Crystal, Symmetry, System, Theory, Remark, Result
(010)-oriented CdMg₅ surface, "C2/m, monoclinic", d_slab = 9.5 Å, PET-OMAD-S (machine-learned potential), -, surface energy γ 0.76 J/m2
ordered MoS₀.₂₅Se₁.₇₅, "P3m1, trigonal", "neutral Mo vacancy (V_Mo) (site 4 of 4), 36-atom supercell", r2SCAN+D3(BJ), doubtful, net spin magnetic moment per cell 0.276 Bohr magnetons; maximum site-projected spin moment 0.099 Bohr magnetons